LDA gives Ag7Ga (space group Fmmm) an electronic density of states near the Fermi level (within about 0.2 eV) of 0.283 states/eV per atom.
MVS gives Al3P2Sb (space group Immm) (at the lattice parameters of Al3As2Sb) an electronic density of states near the Fermi level (within about 0.2 eV) of 0.185 states/eV per atom.
HSE06 predicts that ScNi4Cu (space group F-43m) has an electronic density of states near the Fermi level (within about 0.2 eV) of 0.374 states/eV per atom.
PBEsol+SOC predicts that B2 NiMn has an electronic density of states near the Fermi level (within about 0.2 eV) of 0.766 states/eV per atom, a largest on-site spin moment of 3.417 μB and a maximum absolute local orbital moment of 0.047 μB.
LDA predicts that L12 TiPd3 (space group Pm-3m) has an electronic density of states near the Fermi level (within about 0.2 eV) of 0.622 states/eV per atom and a mean carrier speed at the Fermi energy of 1.953 10⁵ m/s.
r2SCAN gives CaAu4In2 (space group I4/mmm) (ε_biax = -1% in the (100) plane) an electronic density of states near the Fermi level (within about 0.2 eV) of 0.272 states/eV per atom, a strain energy of 1.627 meV/atom and an average in-plane normal stress (+ tensile, − compressive) of -1.281 GPa.
Measurements on Fe3Pt (Pm-3m) find an ordered moment of 2.7 μB (Cu3Au type, for Fe, 4.2 K, atomically ordered). OFR2 gives L12-ordered Fe3Pt an electronic density of states near the Fermi level (within about 0.2 eV) of 1.075 states/eV per atom, a mean carrier speed at the Fermi energy of 3.097 10⁵ m/s, a near-EF spin polarization of -64.41 % and a largest on-site spin moment of 2.768 μB.
r²SCAN-L gives In2Se (space group P63/mmc) an electronic density of states near the Fermi level (within about 0.2 eV) of 0.302 states/eV per atom.